{"formula": "Mo5Nb3", "sg": "Im-3m, no. 229", "xc": "LDA", "density of electronic states g(E) within roughly 0.2 eV on either side of the Fermi level [states/eV per atom]": 0.487, "Hill-averaged shear modulus GH [GPa]": 103.6, "isotropic Young's modulus in the Voigt–Reuss–Hill (VRH) scheme [GPa]": 273.7, "stiffness matrix element C11 [GPa]": 454.4, "stiffness matrix element C12 [GPa]": 155.8, "stiffness matrix element C44 [GPa]": 80.78}
{"formula": "Ru2Ge", "sg": "Fm-3m, no. 225", "xc": "BEEF-vdW", "density of electronic states g(E) within roughly 0.2 eV on either side of the Fermi level [states/eV per atom]": 1.444, "mean Fermi speed [10⁵ m/s]": 4.075}
{"formula": "ZnCoHf", "sg": "Cmcm, no. 63", "case": "under uniaxial strain of +0.75% in the [100] direction", "xc": "PBEsol", "density of electronic states g(E) within roughly 0.2 eV on either side of the Fermi level [states/eV per atom]": 0.537, "elastic strain energy [meV atom⁻¹]": 0.406, "longitudinal stress in uniaxial tension (+) or compression (−) [GPa]": 1.208}
{"formula": "BaNiZnAs2", "sg": "I-4m2", "xc": "HISS+SOC", "density of electronic states g(E) within roughly 0.2 eV on either side of the Fermi level [states/eV per atom]": 0.482}
{"formula": "PdAg5", "sg": "Cmmm", "case": "+0.8% biaxial strain in the (100) plane", "xc": "optB88-vdW", "density of electronic states g(E) within roughly 0.2 eV on either side of the Fermi level [states/eV per atom]": 0.261}
{"formula": "AlInAgZr", "sg": "Pmmm, no. 47", "xc": "HSE06", "density of electronic states g(E) within roughly 0.2 eV on either side of the Fermi level [states/eV per atom]": 0.281, "mean Fermi speed [10⁵ m/s]": 7.230}
{"formula": "SnCu2S3", "sg": "Imm2, no. 44", "xc": "SG4", "density of electronic states g(E) within roughly 0.2 eV on either side of the Fermi level [states/eV per atom]": 0.058}
{"formula": "Ag3LaSi", "sg": "I4mm, no. 107", "xc": "r2SCAN+SOC", "density of electronic states g(E) within roughly 0.2 eV on either side of the Fermi level [states/eV per atom]": 0.494}